Simulation summary

Crystal	Symmetry	System	Theory	Remark	Result
uncoated RuAl(110) substrate	-	ordered monolayer of the thiol C11H24OS (R-SH → RS* + ½ H2, R = 11-hydroxyundecyl), 3.99 molecules per nm², 1 per cell	BEEF-vdW on rev-vdW-DF2 geometries	this kind of calculation missed its lab check; r2SCAN+rVV10's magnetism here may be an artefact; such changes were mostly too negative	coating-induced work function change -1.05 eV
SiH3SiH2 adsorbed on Ru(10-15) precovered with 2.4 Me-amd per nm²	-	1.69 nm² cell, Me-amd: N,N'-dimethylacetamidinate	r2SCAN+rVV10//rev-vdW-DF2	the same calculation in rev-vdW-DF2 missed its lab check on clean surfaces; an adsorbate has partly split; an adsorbed state may be short-lived	formation energy w.r.t. SiH4(g) + H2(g) -4.47 eV
gallium nitride GaN	-	point defect Al_i, charge +1, no free-carrier scattering, averaged over directions	r2SCAN + T-matrix and Boltzmann transport	this method missed its lab check on dopants that give free carriers; the defect's scattering is probably a little low	κL at 300 K with 1 × 10¹⁷ defects/cm³ 239 W/m-K; lattice thermal conductivity at 300 K for a defect concentration of 1 × 10¹⁸ cm⁻³ 230 W/m-K; κL at 300 K with 1 × 10¹⁹ defects/cm³ 184 W/m-K; κph (T = 300 K, N_def = 1 × 10²⁰ cm⁻³) 85.0 W/m-K; lattice part of the thermal conductivity at 300 K with 1 × 10²¹ defects per cm³ 27.7 W/m-K
sapphire (Al2O3)	-	point defect C_O, net spin 1 μB at charge -1 and 0 μB at charge -2, in a metastable form at charge -2	DD-r2SCAN	such values missed their lab check	vertical emission energy for radiative electron capture at charge state -1 1.96 eV; E_abs for electron photoemission to the conduction band from q = -2 (vertical) 4.72 eV; vertical emission energy for radiative capture of a hole by the defect in charge state -2 5.43 eV; vertical photoionisation energy for hole release from charge state -1 8.19 eV
free-standing (110)-cut membrane of rutile-structured TiO2 (P42/mnm) comprising 6 cationic layers	-	2×1 cell, bare, doped with 1 Sr for Ti and 1 O vacancy per 38 Å² cell, dopants in the second cation layer	LDA on r2SCAN+rVV10 geometries	the same calculation in r2SCAN+rVV10 missed its lab check	segregation energy relative to the film centre, negative if favourable -0.328 eV per Sr
(2×1)-reconstructed Ge(100) carrying one Br on every dimer atom	-	etch step (*Ge)2(*GeBr)GeBr + Cl(g) → (*Ge)2GeBrCl + *GeBr• (Cl• breaking the Ge-Ge dimer bond), 1.28 nm² cell	r2SCAN+rVV10	this method missed its lab check on barriers; a barrierless path may exist; semilocal DFT tends to lower or remove radicals' barriers	reverse barrier 0.06 eV
dysprosium oxide Dy2O3	Ia-3	point defect Pd_i	r2SCAN with HSE06 band edges	a lower state may be missing; less sure for a partly filled d or f shell; an unsure finite-size correction; the host's gap may be too narrow	(+4/+3) transition level above the valence band 0.80 eV; (+4/+3) transition level below the conduction band 4.66 eV; (+3/+2) triple donor level above the valence band 1.22 eV; (+3/+2) triple donor level below the conduction band 4.23 eV
Si2Cl6* → SiCl2SiCl3* + Cl* on Si-terminated C54-TiSi2(111) with 13.2 F/nm² preadsorbed	-	1.36 nm² cell	harmonic transition-state theory on RPBE//rev-vdW-DF2	the surface itself rearranges; the layer rearranges into a lower form than its reference; the layer has a lower arrangement that the search missed; counts from the reactant's rearranged layer; the top may be too high, as its layer is in a higher form than the reactant's; the search may have missed a lower arrangement of the layer; may include a further rebuilding of the surface; the layer is metastable; the barrier may be too low, as DFT didn't follow the whole path; may be too fast, as any rise to the separated fragments isn't counted; the reactant is unbound in this method, so this means little	log10 kf(200 °C) in s⁻¹ -3.1; log10 kf(300 °C) in s⁻¹ -0.3; log10 kf(400 °C) in s⁻¹ 1.7
Si	Fd-3m	Si-site Cd at a full 60° dislocation, Burgers vector 1/2⟨110⟩, line along ⟨110⟩, glide plane (111), core structure: glide set, with a 5/7 ring and its core atoms paired along the line, one defect per 15.4 Å of line	DFT-r2SCAN	-	nearest-neighbor distance of Cd in bulk, q = -1 2.48 Å; Löwdin charge of Cd in the bulk, charge state -1 1.28 e; local magnetic moment of Cd in the bulk host, charge state -1 (Hirshfeld partitioning) 0.14 μ_B
reaction iPr-amd* → CH3CH(CH3)NCCH3* + CH3CH(CH3)N* on Al-terminated NiAl(100)	-	iPr-amd: N,N'-diisopropylacetamidinate	harmonic transition-state theory on rev-vdW-DF2	this method missed its lab check on barriers	log10 kf(200 °C) in s⁻¹ 11.0; log10 kf(300 °C) in s⁻¹ 11.2; log10 kf(400 °C) in s⁻¹ 11.4; log10 of the backward rate constant in site⁻¹ s⁻¹ at 300 °C and unit coverages 4.9
a-GeSe	-	reaction Ge-Ge + H2S → Ge-SH + H-Ge of one molecule with one Ge-Ge bond, at one 2.6 Å bond picked for a low transition state, with the attacked Ge bonded to 2 Se and 1 Ge, and the leaving Ge to 2 Se and 2 Ge at angles of 103°, 110° and 127° to the bond	transition-state theory on r2SCAN+rVV10	not checked against measurements; a learned potential made the glass; other bonds change too; includes a lasting rearrangement of the glass; no tunnelling or back reaction	reaction rate per bond at 400 °C in equilibrium with a gas reservoir at 1 bar (log10 of the value in s⁻¹) -1.7; reaction rate per bond at 900 °C in equilibrium with a gas reservoir at 1 bar (log10 of the value in s⁻¹) 1.3
amorphous Ga-Zn-O with Ga:Zn = 1:1	-	O atom (bonded to 1 Ga and 2 Zn at 1.84 to 1.92 Å), defect-free, quenched sample 6	LAK on r2SCAN geometries	such values missed their lab check; a learned potential made the glass	¹⁷O NMR quadrupolar coupling parameter C_Q 4.84 MHz